isolated slab with 8 metal-atom layers built from bulk ferroelectric Pca21 Hf$_{0.5}$Zr$_{0.5}$O$_2$ in the (011) orientation, polar axis c, Hf and Zr in alternate planes, at -3% biaxial strain, bare, faces named by its polarization as cut | LDA on r2SCAN+rVV10 geometries (remark: not checked against measurements) | parent-crystal energy at the film's strain, referenced to the bulk monoclinic P21/c phase at zero strain: 75.0 meV per cation
isolated slab with 6 metal-atom layers built from bulk ferroelectric Pca21 HfO$_2$ in the (100) orientation, unpassivated film, in-plane lattice biaxially strained by +1.5%, c is the polar axis | PBEsol on r2SCAN+rVV10 geometries (remark: not checked against measurements) | parent-crystal energy at the film's strain, referenced to the bulk monoclinic P21/c phase at zero strain: 79.5 meV per cation
isolated slab with 5 metal-atom layers built from bulk ferroelectric Pca21 ZrO$_2$ in the (111) orientation, unpassivated film, in-plane lattice biaxially strained by -1.5%, c is the polar axis | r2SCAN on r2SCAN+rVV10 geometries (remark: not checked against measurements) | parent-crystal energy at the film's strain, referenced to the bulk monoclinic P21/c phase at zero strain: 74.2 meV per cation | vacuum level on the side the polarization points toward minus that on the opposite side: -1.96 eV